## tetragonal CaPd₂Ti (space group P4/mmm)
r2SCAN meta-GGA results
interband ε2 at 3 eV: 7.3
interband ε2 at 5 eV: 7.3

## rhombohedral Mg₂Zn₉Zr (space group R-3m)
r2SCAN meta-GGA results
Bader partial charge averaged over Mg sites: 1.57 e
Bader partial charge averaged over Zr sites: 1.37 e
Bader partial charge averaged over Zn sites: -0.50 e

## Ca2CoIr (space group R3m)
r2SCAN+rVV10 results
Ca 3d partial density of states at the Fermi level per eV per Ca atom: 0.25
Co 3d partial density of states at the Fermi level per eV per Co atom: 0.48
Ir 5d partial density of states at the Fermi level per eV per Ir atom: 0.29

## triclinic C₁₅H₁₁NO₃ (space group P-1)
r2SCAN+SOC results
energy separation of the spin-split valence bands: 0.00 meV
k-linear spin-splitting coefficient of the valence band: 0.00 eV Å
spin-orbit-induced spin splitting in the conduction band: 0.00 meV
conduction band spin splitting parameter αc: 0.00 eV Å

## orthorhombic Ba₂NiSb₂ (space group Ibam)
r2SCAN+rVV10 results
electric field gradient Vzz at Ba: -6.01 ×10²¹ V/m²
EFG asymmetry parameter η at the Ba site: 0.43
magnitude of the Ba quadrupole coupling constant: 34.3 MHz
position of the highest-frequency peak in the barium NQR spectrum: 17.7 MHz
electric field gradient Vzz at Ni: 2.19 ×10²¹ V/m²
EFG asymmetry parameter η at the Ni site: 0.90

## tetragonal CuPdTa₃ (space group I4mm)
r2SCAN meta-GGA results
volume per atom: 16.1 A^3/atom

## monoclinic CoO₄Ta (space group P2/c)
r2SCAN+U results
magnitude of the Ta quadrupole coupling constant: 1775 MHz
position of the highest-frequency peak in the tantalum NQR spectrum: 375 MHz

## CaSnGe (space group P3m1)
r2SCAN meta-GGA results
electric field gradient Vzz at Ge: -2.87 ×10²¹ V/m²
EFG asymmetry parameter η at the Ge site: 0.00
magnitude of the Ge quadrupole coupling constant: 13.6 MHz
position of the highest-frequency peak in the germanium NQR spectrum: 2.26 MHz

## monoclinic CrSe₅Ta (space group P2₁/m)
r2SCAN+rVV10 results
absolute value of the spin moment μS at the Cr site (SOC included): 2.82 μ_B
net spin magnetic moment including spin–orbit interaction: 2.84 μB per formula unit

## Nb3GeC2 (space group P63/mmc)
r2SCAN meta-GGA results
4d orbital population per Nb atom (occupied states): 4.1
centre of gravity of the occupied Nb 4d states with respect to the Fermi energy: -3.88 eV
4s orbital population per Ge atom (occupied states): 1.4
centre of gravity of the occupied Ge 4s states with respect to the Fermi energy: -9.15 eV
4p orbital population per Ge atom (occupied states): 2.7
centre of gravity of the occupied Ge 4p states with respect to the Fermi energy: -3.67 eV

## monoclinic As₂CuO₇Zn (space group P2₁/c)
r2SCAN meta-GGA results
electron effective mass along the b axis: 3.8 m₀
electron mass 4° off the [10−1] direction: 33 m₀

## monoclinic BaNb₂O₇Tl₂ (space group C2/m)
r2SCAN+rVV10 results
6s orbital population per Tl atom (occupied states): 1.8
normalized first moment of the occupied Tl 6s projected density of states about the VBM: -3.19 eV
6p orbital population per Tl atom (occupied states): 0.6
normalized first moment of the occupied Tl 6p projected density of states about the VBM: -3.41 eV
5p orbital population per Ba atom (occupied states): 5.9
normalized first moment of the occupied Ba 5p projected density of states about the VBM: -10.54 eV